First-principles data

amorphous In-Zn oxide (In:Zn = 1:1), O atom (neighbours Zn at 1.91 Å (which has 3 O), Zn at 1.95 Å (4 O), In at 2.12 Å (6 O); 2.74 Å from the defect) at interstitial H (charge 0; as H on metal; nearest metals Zn at 1.6 Å, Zn at 1.9 Å, In at 2.4 Å, Zn at 3.1 Å and Zn at 3.2 Å); HSE06 on r2SCAN geometries (remark: a learned potential made the glass; the structure isn't a minimum in HSE06; this form is never the stable one in HSE06); contact hyperfine parameter for O-17 -16.1 MHz; principal ¹⁷O HFCC (smallest in magnitude) 4.8 MHz; ¹⁷O hyperfine principal value (intermediate in magnitude) 5.2 MHz; principal ¹⁷O hyperfine coupling constant of largest magnitude -58.3 MHz
Sr2PbGe2 in Cmmm, r2SCAN-relaxed structure, a < c < b; r2SCAN+SOC + Boltzmann transport with a constant mean free path (remark: the same calculation in r2SCAN missed its lab check; a component's sign depends on the scattering that is assumed); low-field ordinary Hall constant at 295 K for a field applied along the a direction (positive if hole-like) 0.619 ×10⁻¹⁰ m³/C; weak-field ordinary Hall coefficient at 295 K with the magnetic field along the b axis -0.863 ×10⁻¹⁰ m³/C; weak-field ordinary Hall constant at 295 K for a c-axis field (positive if hole-like) 7.68 ×10⁻¹⁰ m³/C; ordinary Hall coefficient R_0 in the weak-field limit at 295 K, averaged over directions (negative for electron-like carriers) 2.48 ×10⁻¹⁰ m³/C
a-SiO2 with an OH site density of 4.1 sites/nm², reaction [C4H9O3P]H* + HfCl4 → [C4H9O3P]HfCl3* + HCl at a full inhibitor layer of butylphosphonic acid (bound by BuPO3H2 + OH* → PC4H10O3* + H2O; 3.4 per nm²), supercell area of 1.45 nm²; r2SCAN+rVV10 (remark: not checked against measurements; an unconfirmed saddle; one patch of a glass that a learned potential made; the slab has a lower form); energy of the transition state with respect to the separated reactants -1.15 eV; surface reaction barrier starting from the adsorbed state 0.86 eV
Si(100)-(2×1), with one H on each dimer atom, reaction Mo(CO)6 → Mo(CO)5* + CO, 1.18 nm² cell, gas at 10 Pa; transition-state theory on r2SCAN+rVV10 (remark: not checked against measurements); E_a for desorption of the gaseous product (Arrhenius, 250 °C) 0.11 eV; log10 of the product desorption prefactor in s⁻¹ (250 °C) 14.0; lg(k_des/s⁻¹) for gaseous product desorption, T = 250 °C 12.9
clean (110) surface of tungsten, reaction [C4H10O3P]H* + Hf(OtBu)4 → [C4H10O3P]Hf(OtBu)3* + tBuOH (Hf(OtBu)4 = tetrakis(tert-butoxo)hafnium) at a full inhibitor layer of butylphosphonic acid (bound by BuPO3H2 → PC4H10O3* + ½ H2; 5.4 per nm²), less one molecule per cell,, 1.48 nm² periodic slab, gas held at 10 Pa; transition-state theory on rev-vdW-DF2//r2SCAN+rVV10 (remark: not checked against measurements; a higher saddle may lie on the way; an inhibitor lifts off the surface, over an unknown barrier; an unconfirmed saddle; the reference layer relaxed to a lower form; with estimated vibrations); E_a(from adsorbed state, 250 °C) in the Arrhenius rate law 0.91 eV; common logarithm of the forward reaction rate coefficient (per second, from the adsorbed state) at 250 °C 0.9; log10 of the reactive sticking coefficient at 250 °C -14.4
amorphous InGaZnO4 generated with a cooling rate of 270 K/ps, O atom (bonded to 1 In, 1 Ga and 1 Zn; 2.41 Å from the defect) at an O vacancy (charge +2; the missing O was bonded to 1 In, 1 Ga and 1 Zn; nearest metals In at 2.6 Å, Zn at 2.7 Å, Zn at 2.8 Å, Ga at 2.9 Å and In at 3.1 Å); r2SCAN (remark: not checked against measurements; a learned potential made the glass; includes a lasting rearrangement of the glass; without the cell's charged background, about 0.2 eV higher per unit of positive charge; with the core hole its sign may differ); O 1s BE shift (initial state only) vs. mean O BE of the defect-free film -0.11 eV; initial-state ΔBE(O 1s) vs. the same atom without the defect 0.34 eV
AlMe3 adsorbed on bare rutile GeO2(110), undissociated, 0.93 molecules/nm²; r2SCAN+rVV10 (remark: the gap nearly closes, so it's sensitive to the cell and method; at best metastable, as a reacted form is lower in r2SCAN+rVV10); surface deformation energy 0.25 eV; adsorbate preparation energy 0.47 eV; interaction energy of the deformed adsorbate and surface -2.02 eV; nonlocal dispersion component of E_ads -0.44 eV
amorphous oxide with a metal composition of In:Ga:Zn = 10:1:1, In atom (bonded to 5 O; 2.42 Å from the defect) at an O vacancy (charge +2; the missing O was bonded to 4 In; nearest metals In at 2.3 Å, In at 2.4 Å, In at 2.4 Å, In at 2.8 Å and In at 3.4 Å); r2SCAN (remark: such values missed their lab check, which had only other elements; a learned potential made the glass); nuclear quadrupole interaction constant C_Q(¹¹⁵In) 134 MHz; asymmetry parameter of the nuclear quadrupole interaction 0.75
amorphous oxide with a metal composition of In:Ga:Zn = 2:3:1, O atom (bonded to 2 In and 2 Ga; 2.96 Å from the defect) at an O vacancy holding two H (charge +2; as one H on metal and a hydroxyl; the missing O was bonded to 2 In, 1 Ga and 1 Zn; nearest metals Ga at 1.8 Å, In at 2.2 Å, Zn at 2.5 Å, In at 2.5 Å and In at 3.6 Å); HSE06 on r2SCAN geometries (remark: such values missed their lab check; a learned potential made the glass); ¹⁷O quadrupolar coupling constant C_Q 4.05 MHz
Ru substituting for Ni at the Σ5 (310)[001] symmetric tilt grain boundary in CsCl-type NiAl, 1.29 solute atoms per nm²; RPBE (remark: not checked against measurements); lowest segregation energy relative to the same kind of site in bulk NiAl (negative if bound) -0.30 eV
Nb/N co-substituted polar orthorhombic Hf0.5Zr0.5O2, Nb at 12.5% of the cation sublattice and N at 6.25% of the anion sublattice, fully relaxed, one Hf14Zr14Nb4O60N4 SQS, lowest unconstrained polarization switching pathway found for 32 f.u.; HSE06 on r2SCAN+rVV10 geometries (remark: not checked against measurements); polarisation switching barrier 45.9 meV per formula unit
Ge(100)-(2×1) with the dangling bond of each dimer atom saturated by H, band of the antisymmetric C-H stretch of CH3 bonded to N (6 modes per cell) at the reacting site after the step Ge-H* + Hf(NEtMe)4 → Ge-Hf(NEtMe)3* + HNEtMe, simulation cell of 1.3 nm²; r2SCAN+rVV10 (remark: the product may have lower forms); mean internuclear distance r of the bonds taking part in the stretch 1.101 Å; Cartesian spring constant between the bonded atoms along the internuclear axis 27.6 eV/Å²
amorphous Al2O3 sandwiched between W(110) electrodes with 6.2 additional O atoms/nm², O atom (bonded to 3 Al at 1.78 to 1.91 Å; 3.7 Å into the amorphous Al2O3 from the electrode's outer plane) in a stack; LAK ΔSCF on r2SCAN geometries (remark: atoms' shifts narrowly missed their lab check; one small model of the interface; the stack has a lower, rebuilt form; the oxide's binding energies are probably too high); XPS binding energy of O 1s with respect to the Fermi level, calibrated to a single experimental line 531.66 eV
hcp Hf (22-41)[1-100] symmetric tilt grain boundary; r2SCAN (remark: not checked against measurements; the work of separation may be too high; may not be converged; may depend on the cell's size); work of separation, W_sep 3.42 J m-2
cubic boron nitride, nearest-neighbor V_B–V_N pair, charge +2, spin 1, about C3v symmetry, nucleus: B with 4 N at 1.53 to 1.58 Å, 1.53 Å from the atom with the most spin, mean of 3 alike; DD-PBE0 on HSE06 geometries (remark: the sign means little, as η is near 1); ¹¹B quadrupolar coupling constant C_Q 0.29 MHz
monoclinic zirconia, nearest-neighbor V_O–H_i pair, O site (3 × Zr, 2.05–2.16 Å), q = +1; r2SCAN (remark: such values missed their lab check; the H fills the vacancy); initial-state O 1s core-level shift ΔE_B with respect to the perfect crystal for the atom at 2.4 Å from the defect centre 0.44 eV; initial-state O 1s core-level shift ΔE_B with respect to the perfect crystal for the atom at 2.5 Å from the defect centre 0.33 eV; O 1s binding-energy shift from the defect-free crystal in the initial-state approximation (average of 2 atoms 2.7 Å from the defect center) 0.24 eV; O 1s binding-energy shift from the defect-free crystal in the initial-state approximation (average of 2 atoms 2.8 Å from the defect center) 0.25 eV; initial-state O 1s core-level shift ΔE_B with respect to the perfect crystal for the atom at 2.9 Å from the defect centre 0.21 eV; O 1s binding-energy shift from the defect-free crystal in the initial-state approximation (average of 2 atoms 3.0 Å from the defect center) 0.18 eV
Zn and Si co-doped wurtzite GaN (25% and 25% of cation sites, respectively), zero pressure, one Ga24Zn12Si12N48 SQS; LDA (remark: not checked against measurements); ε_11^S (static, ⊥ c) 10.28; c-axis static dielectric constant, strain-clamped 10.99
Ca:ZrO2, monoclinic P21/c, with Ca on 3.12% of cation sites, compensating V_O on 1.56% and uncompensated V_O on 1.56% of O sites, zero pressure, one Zr31CaO62 SQS; LDA (remark: not checked against measurements); relative energy with respect to the ferroelectric Pca2_1 phase -27.2 meV per formula unit
Si dangling bond (backed by two Ge and one O) with added O near the interface of HfO2/SiO2 on Si0.75Ge0.25(001) strained to Si, 0.4 Å into Si0.75Ge0.25 from interface 4, the lower-side (001) Si0.75Ge0.25–SiO2 interface; HSE06 (remark: one site in one model; the passivant also bonds to other atoms); net magnetic moment (spin only) in charge state -1 0.00 Bohr magnetons; O–Si bond length, the shortest bond of the O atom, in charge state -1 1.638 Å; net atomic charge on the O atom from IAO population analysis, charge state -1 -0.89 e
N at the Σ7(321)[-111] symmetric tilt GB in bcc Mo, interstitial occupancy, solute areal density of 2.69×10¹⁴ cm⁻²; LAK + Landauer transport (remark: the same calculation in r2SCAN missed its lab check on pure metals' clean boundaries; may not be converged); solute contribution to the specific grain boundary resistance 0.144 fΩ m²; specific resistance 0.946 fΩ m²; electron reflection coefficient R (mean) 52.0 %; specific Landauer conductance (per unit area) 0.5499 ×10¹⁵ S/m²
the gas-phase ion-pair formation e⁻ + Zn(OH)2 → Zn(OH)⁺ + OH⁻ + e⁻; r2SCAN-D4//ωB97X-D3(BJ) (remark: not checked against measurements); E_th (thermochemical, 0 K) 11.33 eV
freestanding rutile-type TiO2 (P42/mnm) nanosheet with (101) faces and a thickness of 2 cation layers, no adsorbates; r2SCAN+rVV10 (remark: not checked against measurements); ⟨M–O⟩ bond length of 2-coordinated surface O atoms 1.82 Å; ⟨q_Bader⟩ of surface O_2c -1.08 e; ⟨M–O⟩ bond length of 3-coordinated surface O atoms 2.00 Å; ⟨q_Bader⟩ of surface O_3c -1.20 e
bare Cu(111) versus amorphous Si2N2O with 1.7 NH2, 3.4 OH and 3.4 NH per nm², initial uptake of HfCl4 after the inhibitor (dimethylamino)trimethylsilane (100 Pa; a layer with a one-molecule gap in each cell wherever it stays), precursor at 10 Pa; transition-state theory on rev-vdW-DF2//r2SCAN+rVV10 (no better than guessing on published processes) (remark: this method missed its lab check on sticking probabilities; first steps on ideal surfaces, not a film's selectivity; one patch of a glass that a learned potential made; the limits are for a further step that takes 1 s or no time; the slab has a lower form; this approach missed its lab check on selectivity); lower limit of log10 of the uptake-rate ratio Cu(111)/Si2N2O at 150 °C -6.1; lower limit of log10 of the uptake-rate ratio Cu(111)/Si2N2O at 250 °C -7.1; lower limit of log10 of the uptake-rate ratio Cu(111)/Si2N2O at 350 °C -7.8; upper limit of log10 of the uptake rate on Cu(111) over that on Si2N2O at 150 °C 2.7; upper limit of log10 of the uptake rate on Cu(111) over that on Si2N2O at 250 °C 3.1; upper limit of log10 of the uptake rate on Cu(111) over that on Si2N2O at 350 °C 3.2
gas-phase dissociative electron attachment e⁻ + HfH(iPr)3 → HfH(iPr)2 + iPr⁻; r2SCAN-D4//ωB97X-D3(BJ) (remark: not checked against measurements); E_th (thermochemical, 0 K) 3.36 eV
antipolar orthorhombic HfO2 (Pbca) with 12.5% of the cations replaced by Nb and 6.25% of the anions by N, zero pressure, one Hf28Nb4O60N4 SQS; r2SCAN+rVV10 (remark: not checked against measurements); relative energy with respect to the ferroelectric Pca2_1 phase -7.2 meV per formula unit
amorphous Ga-Zn oxide (Ga:Zn = 2:1), O atom (bonded to 2 Ga and 1 Zn; 2.60 Å from the defect) at an O vacancy holding one H (charge -1; as H on metal; the missing O was bonded to 3 Ga; nearest metals Ga at 1.9 Å, Ga at 1.9 Å, Ga at 2.3 Å, Zn at 3.2 Å and Ga at 3.3 Å); HSE06 on r2SCAN geometries (remark: such values missed their lab check; a learned potential made the glass; metals trap two of the electrons, and in HSE06 such forms are almost never as stable as charge +1); ¹⁷O quadrupolar coupling constant C_Q 5.35 MHz
initial intermediate in aqueous-phase Ga–P bond breaking by H3PO4 in the Ga(OH)2(H2O)–PH2 cluster model of GaP, 3 further explicit waters, etchant at 1 mol/L, a path on which the metal first binds the new group; at this point: with the bond whole and a new group other than water on the metal; B3LYP-D4/C-PCM; d(Ga–P) for the bond to the leaving group 2.323 Å
bixbyite indium oxide, Ta_In center, indium site of C2 point symmetry, charge q = +2, scattering from mobile carriers omitted, [defect] = 1 × 10²⁶ m⁻³; HSE06 (partly with r2SCAN force constants) + T-matrix and Boltzmann transport (remark: the same calculation in r2SCAN missed its lab check on dopants that give free carriers; the defect's scattering is probably a little low); κ_lat(200 K) 18.6 W/m·K; κ_lat(400 K) 8.58 W/m·K; κ_lat(600 K) 5.89 W/m·K
SiH3N(C(CH3)(NCH3))(CH3)* → SiH2N(C(CH3)(NCH3))(CH3)* + H* on the Ni/Si-terminated NiSi(111) surface; rev-vdW-DF2 (remark: not checked against measurements); ΔE of reaction with adsorbates at infinite separation -0.77 eV
pristine TiN(100), reacted SiHCl3 (split into Cl2HSi (on Ti) and Cl (on Ti)), surface concentration Γ = 0.86 nm⁻²; r2SCAN on r2SCAN+rVV10 geometries (remark: other products may be lower); electron work function (EWF) with adsorbate 4.17 eV
amorphous oxide with a metal composition of In:Ga:Zn = 5:1:6, O atom (neighbours Zn at 1.91 Å (which has 4 O), Zn at 1.95 Å (4 O), Zn at 1.96 Å (5 O), Zn at 2.34 Å (5 O)), quenched sample no. 1, free of defects, convolved with a 1 eV broadening function, energies calibrated on the observed peak of ZnO; r2SCAN with half a core hole (remark: not checked against measurements; a learned potential made the glass); O K-edge σ_abs at peak 1 of 2 1.16 Mb; O K-edge absorption cross section at the 2nd of 2 peaks 0.60 Mb
antiparallel-stacked PtS2 bilayer in the AbC AcB configuration, under +4% biaxial strain, stacking listed bottom to top, anions in uppercase; HSE06 on r2SCAN+rVV10 geometries (remark: not checked against measurements); average electrostatic potential at the top-layer atoms relative to the bottom-layer atoms 92.1 mV